Calculated properties

| Crystal | Symmetry | Case | Theory | Remark | Result |
|---|---|---|---|---|---|
| La2ScTe2S2 | I4/mmm | neutral Te-on-S antisite, 35-atom cell | LDA | - | density of states within about 0.4 eV of the Fermi level 0.474 states/eV per atom |
| TiTaAl intermetallic | P6$_3$/mmc, #194 | (10$\bar{1}$0) facet, 7.9 Å slab | HSE06 | - | density of states within about 0.2 eV of the Fermi level 0.607 states/eV per atom |
| VPt$_{12}$Au$_3$ intermetallic | P4/mmm, #123 | neutral v$_{Pt}$ defect (site 5 of 5), 32-atom supercell | r²SCAN | - | density of states within about 0.4 eV of the Fermi level 1.028 states/eV per atom |
| ZnTe | P6422 | Pt substituting for Zn, 1 in 12 | LDA | - | computed gap between filled and empty levels 0.000 eV |
| zirconium tantalum molybdenum carbide (Zr$_2$Ta$_2$MoC$_5$) | Cm, #8 | Nb$_{Ta}$ defect (site 1 of 2), substitution level 1/6 | r²SCAN | - | density of states within about 0.4 eV of the Fermi level 0.289 states/eV per atom |
| hafnium titanium gallium antimonide (Hf$_3$Ti$_7$Ga$_3$Sb$_3$) | P$\bar{6}$2m, #189 | neutral Hf$_{Ga}$ defect, vs. pure elements, 32 atoms/cell | HSE06 | doubtful: it includes the strain energy of another functional's geometry | formation energy 2.74 eV |
| CaCu$_2$GeS$_4$ | I$\bar{4}$2m, #121 | Cl$_{S}$ defect, substitution level 1/16 | r²SCAN | - | net spin moment of the cell 1 μB; largest spin moment on one atom 0.176 μB |
| Ti$_3$SiN$_2$ | P6$_3$/mmc, #194 | - | MS-PBEl | - | density of states within about 0.4 eV of the Fermi level 0.374 states/eV per atom |
| Be2ZnSe3 | Cc | (010) surface, 16.9 Å film | optB86b-vdW | - | ionization potential 5.89 eV |
| gadolinium zirconium oxide (Gd$_2$ZrO$_5$) | Cmcm, #63 | (001) facet, 10.9 Å slab | HSE06 | - | largest spin moment on one atom 6.913 μB |
| Sr2FeAs2O6 | C2/m | - | GAM | - | computed widest gap near the Fermi level 1.427 eV; computed gap between filled and empty levels 0.191 eV |
| cesium calcium cadmium sulfide (Cs$_2$CaCd$_2$S$_4$) | C2/m, #12 | (010) facet, 8.4 Å slab | r²SCAN+D3(BJ) | - | surface energy 0.66 J/m² |
| CaCuSn | P4/nmm | Co substituting for Cu, 1 in 8 | r²SCAN | - | density of states within about 0.4 eV of the Fermi level 0.449 states/eV per atom; spin polarisation near the Fermi level -0.02 %; net spin moment of the cell 2.152 μB; largest spin moment on one atom 1.865 μB |
| potassium gold cadmium sulfide (KAuCdS$_2$) | P2/c, #13 | (010) facet, 16.0 Å slab | HSE06 | - | electron affinity 2.45 eV |
| Nb3B4 | Immm | (100) surface, 4.7 Å film | HSE06 | doubtful: it includes the strain energy of another functional's geometry | surface energy 3.54 J/m² |
| CaRhZn$_2$ intermetallic | Cmcm, #63 | - | optB88-vdW | - | density of states within about 0.4 eV of the Fermi level 0.441 states/eV per atom |
| TiAl2 | Cmmm | Ru substituting for Al (site 1 of 3), 12.5% Ru | optB88-vdW | - | density of states within about 0.4 eV of the Fermi level 0.724 states/eV per atom |
| La$_2$IrRhAu intermetallic | Pm, #6 | - | r²SCAN+SOC | - | computed band gap 0.00 eV |
| Hf5Fe4Pd | P4/mmm | - | HSE12s | - | computed band gap 0.00 eV |
| alpha-diplatinum silicide | - | Zn$_{Pt}$ defect, x_Zn = 12.5% | r²SCAN | - | lattice constant a 3.924 Å; lattice constant c 6.062 Å; mean distance from the doped site to its 10 nearest neighbours 2.720 Å; change in volume per atom 0.699 % |
| scandium hafnium nitride (ScHfN$_2$) | P4/mmm, #123 | (110) facet, 6.7 Å slab | PBEsol | - | work function 2.21 eV |
| cesium titanium antimonide (Cs$_2$TiSb$_2$) | Ibam, #72 | neutral V$_{Cs}$ defect, vs. pure elements, 30 atoms/cell | TM | doubtful: it includes the strain energy of another functional's geometry | formation energy 2.03 eV |
| TaCo$_4$Al$_3$ intermetallic | I4/mmm, #139 | (100) facet, 4.1 Å slab | PBEsol | - | surface energy 2.34 J/m² |
| La$_4$N$_2$O$_3$ | C2/m, #12 | - | HSE06 | - | mean distance from La to its 3 nearest neighbours 2.390 Å |
| tin mercury sulfide (SnHgS$_2$) | P$\bar{3}$m1, #164 | - | HSEsol | - | computed smallest direct gap 1.034 eV |
| SrZnO2 | P3121 | F substituting for O, 1 in 18 | HSE06 | - | substitution energy 0.53 eV |
| cadmium gallate | P$\bar{4}$2m, #111 | neutral V$_{Cd}$ defect, vs. pure elements, 28 atoms/cell | r²SCAN | - | formation energy 5.83 eV |
| K$_2$B$_2$Se$_7$ | P$\bar{1}$, #2 | neutral V$_{B}$ defect, 44-atom supercell | HISS | - | computed widest gap near the Fermi level 1.441 eV; computed gap between filled and empty levels 1.441 eV; net spin moment of the cell 1 μB; largest spin moment on one atom 0.350 μB |
| nickel zinc oxide (Ni$_4$ZnO$_5$) | Immm, #71 | (001) facet, 21.9 Å slab | r²SCAN | not the ground state | electron affinity 4.26 eV |
| hafnium zirconium gallium silicide (HfZr$_3$GaSi) | C2, #5 | - | r²SCAN+SOC | - | formation energy -0.67 eV per atom |
| hafnium niobium nitride (HfNbN$_2$) | Pbcm, #57 | - | vdW-DF | - | density of states within about 0.4 eV of the Fermi level 0.311 states/eV per atom |
| tungsten molybdenum vanadium oxide (W$_2$MoVO$_8$) | Cmmm, #65 | (010) facet, 10.2 Å slab | PBEsol | doubtful | surface energy 1.33 J/m² |